Within ωB97M-V//ωB97X-D3(BJ), gaseous Pd(OH)(hfac) (name: (hexafluoroacetylacetonato)(hydroxo)palladium) is found to have a Pd 4d character of the added electron's orbital in the geometry-optimised anion of 56 %, an O 2p character of the added electron's orbital in the geometry-optimised anion of 28 %, a Pd 5s character of the added electron's orbital in the geometry-optimised anion of 6 %, a proportion of the added electron's orbital lying outside the occupied shells of the free atoms at the optimized anion geometry of 8 % and an rms radius of the added electron's orbital at the anion equilibrium geometry of 1.6 Å.